{"compound": "ordered Na0.5Li0.5TiS2", "space_group": "P2_1/m, no. 11", "system": "2/2 superlattice", "method": "mBEEF", "density of states within about 0.4 eV of the Fermi energy [states/eV per atom]": 0.488}
{"compound": "SnHgSe2", "system": "ultrathin sheet", "method": "rVV10", "remark": "doubtful", "EA [eV]": 4.75}
{"compound": "ZrRu2SiGe", "space_group": "P4/mmm, no. 123", "system": "1/1 superlattice", "method": "PET-OMAD-S (machine-learned potential)", "ΔE_f [eV atom⁻¹]": -0.64}
{"compound": "HfVSe2S2", "space_group": "P-3m1, no. 164", "system": "2/2 superlattice", "method": "rVV10+SOC", "net magnetic moment μ [μ_B/atom]": 0.19}